Crystal  Symmetry  System  Functional  Remark  Result
rhombohedral neodymium oxide fluoride  R-3m  -  LDA+U  -  largest local magnetic moment (spin contribution) 2.851 μ_B
Sn2TiWS8  C2/m  neutral interstitial hydrogen atom, 24-atom cell, μ_i = μ_i(pure element)  LDA  doubtful: it includes the strain energy of another functional's geometry  energy of formation 1.87 eV